Calculated properties

fluorine incorporated in place of oxygen in an amorphous oxide of In, Ga and Zn in the atomic ratio 1:3:6, O site originally coordinated by three In (2.12, 2.29, 2.41 Å) and one Zn (2.15 Å) by HISS (remark: a learned potential made the glass; not checked against measurements; one site in one model) -> Fermi level, counted upwards from the conduction band minimum, at which the ion takes two electrons and parts into a neutral O vacancy and a distant ion (charge +1) 0.14 eV
F on O's site in amorphous In-Ga-Zn oxide (In:Ga:Zn = 1:2:1), at an O site originally bonded to Ga at 1.85 Å, Ga at 1.86 Å, In at 2.22 Å by HISS (remark: a learned potential made the glass; not checked against measurements; one site in one model) -> Fermi level, counted upwards from the conduction band minimum, at which the ion takes two electrons and parts into a neutral O vacancy and a distant ion (charge +1) 0.48 eV
substitutional F on the O site in amorphous In-Zn-O (In:Zn = 5:1), O site, first coordination shell in the undefected structure: 3 In at 2.04, 2.11, 2.15 Å by HISS (remark: a learned potential made the glass; not checked against measurements; one site in one model) -> Fermi level, counted upwards from the conduction band minimum, at which the ion takes two electrons and parts into a neutral O vacancy and a distant ion (charge +1) 0.57 eV
one F atom replacing one O atom in a-InGaZnO4 at a reduced density of 5.53 g/cm³, threefold O site in the pristine host, with Ga at 1.86 Å, Zn at 1.96 Å and In at 2.11 Å by HISS (remark: a learned potential made the glass; not checked against measurements; one site in one model) -> Fermi level, counted upwards from the conduction band minimum, at which the ion takes two electrons and parts into a neutral O vacancy and a distant ion (charge +1) 0.17 eV
F on O's site in amorphous In-Ga-Zn oxide (In:Ga:Zn = 1:4:1), at an O site originally bonded to Ga at 1.81 Å, Ga at 1.87 Å, Zn at 1.94 Å by HISS (remark: a learned potential made the glass; not checked against measurements; one site in one model) -> Fermi level, counted upwards from the conduction band minimum, at which the ion takes two electrons and parts into a neutral O vacancy and a distant ion (charge +1) -0.18 eV
substitutional F on the O site in amorphous In-Zn-O (In:Zn = 1:3), at the oxygen site bound to zinc at 1.99 and 2.02 Å and to indium at 2.13 and 2.30 Å prior to defect formation by r2SCAN (remark: a learned potential made the glass; not checked against measurements; one site in one model; includes a lasting rearrangement of the glass) -> Fermi level, counted upwards from the conduction band minimum, at which the ion takes two electrons and parts into a neutral O vacancy and a distant ion (charge +1) 1.09 eV
substitutional F at the O site in amorphous In2O3, O site, first coordination shell in the undefected structure: 3 In at 2.09, 2.10, 2.17 Å by HSE06 (relaxed in HSE06) (remark: a learned potential made the glass; not checked against measurements; one site in one model) -> Fermi level, counted upwards from the conduction band minimum, at which the ion takes two electrons and parts into a neutral O vacancy and a distant ion (charge +1) 1.26 eV
substitutional Cl on the O site in amorphous In-Ga-O (In:Ga = 1:5), O site, first coordination shell in the undefected structure: 3 Ga at 1.84, 1.84, 1.92 Å by DD-PBE0 (remark: a learned potential made the glass; not checked against measurements; one site in one model; includes a lasting rearrangement of the glass) -> Fermi level, counted upwards from the conduction band minimum, at which the ion takes two electrons and parts into a neutral O vacancy and a distant ion (charge +1) -0.14 eV
F on O's site in amorphous Ga-Zn oxide (Ga:Zn = 1:1), at an O site originally bonded to Ga at 1.80 Å, Zn at 1.85 Å, Zn at 1.96 Å by r2SCAN (remark: a learned potential made the glass; not checked against measurements; one site in one model; includes a lasting rearrangement of the glass) -> Fermi level, counted upwards from the conduction band minimum, at which the ion takes two electrons and parts into a neutral O vacancy and a distant ion (charge +1) -0.04 eV